We ran RPBE//r2SCAN+rVV10 on the ligand transfer F* + Hhfac → hfac* + HF, which hands hfac to a top Sn atom (originally bonded to 5 O and 1 F) on fluorinated rutile SnO2(110), with 9.3 F per nm² (1.29 nm² cell) (remark: not checked against measurements; sensitive to the slab's thickness) and found that its adsorption energy before reaction (negative if bound) is 0.35 eV, its reaction energy (from the separated reactants to the adsorbed products, before desorption) is 1.52 eV and its reaction energy (from the separated reactants to the separated products, in the surface's lowest form found) is 1.44 eV. We ran r2SCAN+rVV10 on a gain peak (mostly the O-H stretch of hydrogen-bonded OH bonded to Si) in the infrared difference spectrum (after less before, reacting groups only, field normal to the surface, 20 cm-1 line width) of the step O-Ru(EtCp)* + N2H4 → O-Ru(NHNH2)* + EtCpH (earlier: Ru(EtCp)(dmpd) binds at O-H and loses dmpd as Hdmpd; dmpd = 2,4-dimethylpentadienyl) on α-cristobalite SiO2(101) with 4.9 single silanols per nm² (1.6 nm² cell) (remark: such values missed their lab check in r2SCAN+rVV10; the product may have lower forms) and found that its harmonic wavenumber is 2637 cm-1. When a Si atom (in SiH3; bonded to 3 H, and to Cl of the surface) of reacted Si2H6 (split into SiH3 (on Si) and ClH3Si (with Cl from the slab, with no bond to the surface)) on Si(111) with a full monolayer of Cl, one bound to each top Si atom (coverage 0.87 per nm²) is calculated with r2SCAN ΔSCF on r2SCAN+rVV10 geometries (remark: its lab check passed, but had no case like this; other products may be lower), the core-level Si 2p3/2 binding energy (from the vacuum level of the adsorbate-free surface, calibrated to one measured line) is 107.02 eV, the core-level Si 2p3/2 binding-energy shift (relative to the substrate's own line) is 1.95 eV, the initial-state part of the Si 2p3/2 shift (relative to the substrate's own line) is -0.28 eV and the final-state (screening) part of the Si 2p3/2 shift (relative to the substrate's own line) is 2.23 eV. We ran PBEsol ΔSCF on r2SCAN+rVV10 geometries on a C atom (in C8H18HfO2; bonded to 3 H and C; one of 6 alike) of the adsorbed product of the step O-H* + O-Hf(OtBu)3* → (O)2Hf(OtBu)2* + tBuOH (earlier: Hf(OtBu)4 binds at O-H and loses OtBu as tBuOH) on HfO2(-111) (monoclinic, hydroxylated, 2.3 terminal OH nm⁻² + 2.3 bridging OH nm⁻²) (coverage 0.76 per nm²) (remark: its lab check passed, but had no case like this; the product may have lower forms) and found that its core-level C 1s binding energy (from the vacuum level of the adsorbate-free surface, calibrated to one measured line) is 289.62 eV.